First-principles data

Ni3SbSn2 (space group P6/mmm); HSE06; calculated band gap Eg: 0.00 eV
OSZn2 (space group P-4m2); PET-OMAD-S (machine-learned potential); isotropic average of the lattice thermal conductivity tensor at 300 K: 19.24 W/m·K; 300 K lattice thermal conductivity (LTC) transverse to the c axis: 21.49 W/m·K; lattice thermal conductivity parallel to c (300 K): 14.75 W/m·K; average lattice thermal conductivity of the isotopically pure crystal at 300 K: 20.12 W/m·K